First-principles data

RPA@r²SCAN gives BrI in F-43m (remark: doubtful: it includes the strain energy of another functional's geometry) a relative energy vs. the Cmcm polymorph of 807.8 meV per atom.
mBEEF predicts that the Ti-Co-Cu compound TiCoCu in I4mm (remark: doubtful: it includes the strain energy of another functional's geometry) has a relative energy vs. the Cmcm polymorph of 5.78 meV per atom.
TPSS gives CaZn in Pm-3m (remark: doubtful: it includes the strain energy of another functional's geometry) a relative energy vs. the Cmcm polymorph of 13.75 meV per atom.
HSE predicts that hafnium iron silicide (Hf2FeSi) in I-4m2 (remark: doubtful: the cells may be in different spin or electronic states, so their differences needn't come from the stated change) has a relative energy vs. the Cmcm polymorph of 240.0 meV per atom.
WC predicts that PbFBr in Cmcm (started as P21/m) (remark: doubtful: it includes the strain energy of another functional's geometry) has a relative energy vs. the Cmcm polymorph of -0.03 meV per atom.
LDA (VWN) gives ScSi2 in I4/mmm (remark: doubtful: it includes the strain energy of another functional's geometry) a relative energy vs. the Cmcm polymorph of 242.0 meV per atom.
GGA-PBEsol predicts that the Pu-Pt compound PuPt in R-3m (remark: not the ground state) has a relative energy vs. the Cmcm polymorph of 375.4 meV per atom, a Hill-averaged Poisson ratio of 0.324, a longitudinal sound speed in the polycrystalline material of 3.015 km/s, a transverse sound velocity vt of the polycrystalline aggregate of 1.538 km/s and an elastic Debye temperature θD of 196.6 K.